r2SCAN gives Cu₂FeSnS₄ (I4̄2m, tetragonal) a pressure coefficient of the band gap dE_g/dP of 10.9 meV/GPa, a calculated dE_g/d ln V of -0.83 eV, a calculated derivative of the smallest direct gap with respect to ln V of 0.40 eV, a logarithmic derivative of the magnetic moment with respect to volume of 0.19 and a bulk modulus (K) of 76.4 GPa.
r2SCAN predicts that Ti₂CSe (P6₃/mmc, hexagonal) has a spectral reflectance R(λ) at 450 nm of 32 %, a spectral reflectance R(λ) at 550 nm of 41 %, a spectral reflectance R(λ) at 633 nm of 47 % and a spectral reflectance R(λ) at 650 nm of 48 %.